Calculated properties

DD-RSH-CAM gives a manganese interstitial defect in α-GeSe (space group Pnma, orthorhombic) (remark: this charge state isn't settled) a shortest Mn–Se bond length, q = +2 of 2.53 angstrom, a shortest Mn–Se bond length, q = 0 of 2.49 angstrom and a shortest Mn–Se bond length, q = -1 of 2.50 angstrom.